DFT results

scalar-relativistic r²SCAN gives the isolated neutral Ga–As diatomic system (lowest electronic state found, unrestricted calculation) a N↑ − N↓ at 2 Å separation of 2 and a N↑ − N↓ at 2.2 Å separation of 2.

scalar-relativistic LDA predicts that the isolated neutral Sc–Nb diatomic system (lowest electronic state found, unrestricted calculation) (remark: unlike r2SCAN's) has a N↑ − N↓ at 1.8 Å separation of 2.

scalar-relativistic r²SCAN predicts that the isolated neutral Fe–Pb diatomic system (lowest electronic state found, unrestricted calculation) (remark: spin-contaminated, so the true ground state's may differ) has a N↑ − N↓ at 1.2 Å separation of 2, a N↑ − N↓ at 1.3 Å separation of 0.00, a N↑ − N↓ at 1.4 Å separation of 2, a N↑ − N↓ at 1.5 Å separation of 2, a N↑ − N↓ at 1.6 Å separation of 2 and a N↑ − N↓ at 1.8 Å separation of 2.

scalar-relativistic Hartree-Fock predicts that the isolated neutral Ne–As diatomic system (lowest electronic state found, unrestricted calculation) (remark: unlike r2SCAN's) has a N↑ − N↓ at 0.25 Å separation of 3, a N↑ − N↓ at 0.3 Å separation of 3 and a N↑ − N↓ at 1.8 Å separation of 3.